TiTaMnRu [F-43m]
functional: r²SCAN
electrons per atom (filled shells, Ti 3d): 2.8
band centre from the Fermi level (filled shells, Ti 3d): -2.48 eV
electrons per atom (filled shells, Ta 5d): 3.9
band centre from the Fermi level (filled shells, Ta 5d): -3.05 eV
electrons per atom (filled shells, Mn 3d): 6.0
band centre from the Fermi level (filled shells, Mn 3d): -1.68 eV

Ti2RhAl3 [P63/mmc]
functional: r²SCAN
magnetisation: 0.32 T
spin polarisation at Fermi level: 24 %

K5AgO2Cl2 [Cmmm]
functional: r2SCAN+rVV10
electron density of states mass: 0.60 m_e
effective density of conduction states at 300 K: 1.2e+19 per cm³
distance to the next conduction band: 1.48 eV
hole mass: 2.8 m_e
hole density of states mass: 7.0 m_e
effective density of valence states at 300 K: 4.7e+20 per cm³

Nb2V5W4 [P-1]
functional: r²SCAN
interband ε2 (3 eV): 20
interband ε2 (5 eV): 17